Computed values

At the r²SCAN level, Ga on In's site next to a vacancy of In in bixbyite In2O3 [Ia-3] (on the In site with 6 O neighbours at a mean 2.19 Å and the In site with 6 O neighbours at a mean 2.19 Å, net spin 0 μB at charge -1 and 1 μB at charge -2, in a metastable form at charge -1) (remark: a lower electronic state was found; one charge is never the lowest (negative U); one vibration describes it poorly; the host also self-traps holes; such barriers missed their lab check, and real ones can be far lower) shows a classical barrier to hole trapping by the defect in charge state -2, from configuration-coordinate curves of 0.00 eV.
At the r²SCAN level, the point defect Se_{O} in β-Ga2O3 [C2/m] (O site surrounded by 3 Ga atoms averaging 1.91 Å away, m_tot(q = +4) = 0 μB, m_tot(q = +3) = 1 μB, q = +4 not in its ground-state configuration) (remark: it has rearranged away from the named sites; one charge is never the lowest (negative U); an unsure charge correction; the host also self-traps holes; such barriers missed their lab check, and real ones can be far lower) shows a classical barrier to hole trapping by the defect in charge state +3, from configuration-coordinate curves of 0.41 eV.
At the HSE06 level, Au on Si's site next to interstitial Si in diamond cubic Si [Fd-3m] (net spin 0 μB at charge +1 and 1 μB at charge 0) (remark: it has rearranged away from the named sites; one charge is never the lowest (negative U); one vibration describes it poorly; from an extrapolated curve; such barriers missed their lab check, and real ones can be far lower) shows a ΔEb for electron capture, q = +1 (classical, from potential energy curves along the configuration coordinate) of 0.00 eV and a non-radiative electron-capture barrier by Marcus theory, starting from charge state +1 of 0.00 eV.
At the DD-r2SCAN level, the point defect N_{O} in ordered Hf0.5Zr0.5O2 [Pc] (O position, neighbour shell 2 Hf + 1 Zr averaging 2.11 Å, spin moment 0 μB at q = +1, 1 μB at q = 0) (remark: a lower electronic state was found; one charge is never the lowest (negative U); one vibration describes it poorly; the host also self-traps holes; such barriers missed their lab check, and real ones can be far lower) shows a classical barrier to hole trapping by the defect in charge state 0, from configuration-coordinate curves of 0.01 eV.
At the DD-r2SCAN level, the point defect Zn_{Si} in 4H-CSi (Si_h site, net magnetic moment 3 μB when the charge is +1 and 2 μB when it is 0) (remark: the spin is unsure; from an extrapolated curve; such barriers missed their lab check, and real ones can be far lower) shows a classical barrier to hole trapping by the defect in charge state 0, from configuration-coordinate curves of 0.00 eV.
At the r²SCAN level, the point defect C_{Al} in wurtzite AlN (total magnetic moment 1 μB for q = -2 and 0 μB for q = -3, metastable configuration at q = -2) (remark: one charge is never the lowest (negative U); such barriers missed their lab check, and real ones can be far lower) shows a ΔEb for electron capture, q = -2 (classical, from potential energy curves along the configuration coordinate) of 0.01 eV and a non-radiative electron-capture barrier by Marcus theory, starting from charge state -2 of 0.01 eV.